Simulation summary

DFT (r2SCAN) predicts that tetragonal Co1 Fe1 Ni2 [I4/mmm, #139] has a calculated band gap of 0.00 eV.